ωB97M(2)//PBE0-D3(BJ) predicts that the gas-phase reaction SeCl2 → SeCl + Cl has a bond dissociation enthalpy (BDE) at 298 K of 242.2 kJ/mol.
ωB97M-V//PBE0-D3(BJ) predicts that the gas-phase reaction GeH3(OSiMe3) → GeH3 + OSiMe3 (remark: not checked against measurements) has a bond dissociation enthalpy (BDE) at 298 K of 426.0 kJ/mol, a Gibbs free energy change of the reaction at 298 K and 1 bar of 380 kJ/mol, a Gibbs free energy change of the reaction at 500 K and 1 bar of 346 kJ/mol and a Gibbs free energy change of the reaction at 700 K and 1 bar of 312 kJ/mol.
CCSD(T)//PBE0-D3(BJ) gives the gas-phase reaction Pt(vtms)(CO)3 → Pt(CO)3 + SiMe3(vinyl) (vtms: vinyltrimethylsilane) (remark: not checked against measurements) a bond dissociation enthalpy (BDE) at 298 K of 40.1 kJ/mol.
ωB97M-V//PBE0-D3(BJ) gives the gas-phase reaction Sn(NMe2)(OH)3 → Sn(OH)3 + NMe2 (remark: not checked against measurements) a bond dissociation enthalpy (BDE) at 298 K of 245.3 kJ/mol, a Gibbs free energy change of the reaction at 298 K and 1 bar of 189 kJ/mol, a Gibbs free energy change of the reaction at 500 K and 1 bar of 151 kJ/mol and a Gibbs free energy change of the reaction at 700 K and 1 bar of 115 kJ/mol.